DFT-HSE06 run on triclinic B4O5S (P1, triclinic) finished: theoretical electronic band gap = 5.6 eV
r2SCAN+rVV10 run on TlAgHgTe2 (Pnma) finished: theoretical electronic band gap = 0.5 eV
r2SCAN+rVV10 run on tetragonal InBi2Te3 (I4/mmm, tetragonal) finished: mean atomic volume = 32 Å^3/atom
r2SCAN+U run on monoclinic MoMn2F7 (P21, monoclinic) finished: total magnetic moment per atom = 0.0 μ_B/atom
DFT-r2SCAN run on tetragonal VTi4N4 (I4/m, tetragonal) finished: modulus of rigidity (G) = 155 GPa, Young modulus = 377 GPa
DFT-r2SCAN run on Ca3As2 (Pnma) finished: mean atomic volume = 27 Å^3/atom
DFT-PBEsol run on cubic AlRe3 (Pm-3n, cubic) finished: bulk elastic modulus = 307 GPa
r2SCAN+rVV10 run on orthorhombic Bi3GaAg3Sc (Pmm2, orthorhombic) finished: total magnetic moment per atom = 0.0 μ_B/atom